{"compound": "GeCl4 adsorbed at the bare (100) facet of TiN", "system": "coverage 0.86 per nm², intact", "method": "rev-vdW-DF2", "remark": "partly dissociated, with a bond stretched by over 18%", "length of the shortest adsorbate-to-surface Cl-Ti bond [angstrom]": 2.51}